TaMoCo2 [#47], (110)-oriented surface, 4.3 Å film / DFT (PBEsol) / avg. NN distance r_NN: 2.484 Å / slab thickness between the outermost nuclei: 2.488 Å / shortest interatomic distance: 2.471 Å
NbMo2ReS8 [#6], sheet, 1 layer / PBE+D3(BJ) / avg. NN distance r_NN: 2.401 Å / separation of the outermost nuclei along the surface normal: 3.207 Å / unit-cell parameter a: 3.169 Å / unit-cell edge length b: 10.97 Å
AlCo [#187], (11-20)-oriented surface, 6.8 Å film / DFT (PBEsol) / avg. NN distance r_NN: 2.377 Å / slab thickness between the outermost nuclei: 5.630 Å / shortest interatomic distance: 2.363 Å
PdTiMoSe6 [#8], sheet, 2 layers / PBE+D3(BJ) / avg. NN distance r_NN: 2.512 Å / separation of the outermost nuclei along the surface normal: 9.912 Å / average spacing between neighboring layers: 6.014 Å
Rh3Te4 [#12], (001)-oriented surface, 17.8 Å film / DFT (PBEsol) / avg. NN distance r_NN: 2.609 Å / slab thickness between the outermost nuclei: 16.95 Å / shortest interatomic distance: 2.563 Å
MgCdTe2 [#156], (11-20)-oriented surface, 9.1 Å film / DFT-LDA / avg. NN distance r_NN: 2.727 Å / slab thickness between the outermost nuclei: 7.254 Å / shortest interatomic distance: 2.701 Å
LuIn3 [#221], (111)-oriented surface, 10.4 Å film / DFT (PBEsol) / avg. NN distance r_NN: 3.141 Å / slab thickness between the outermost nuclei: 8.232 Å / shortest interatomic distance: 3.098 Å
bcc Mo, (001)-oriented surface, 11.0 Å film / DFT (PBEsol) / avg. NN distance r_NN: 2.653 Å / slab thickness between the outermost nuclei: 9.075 Å / shortest interatomic distance: 2.609 Å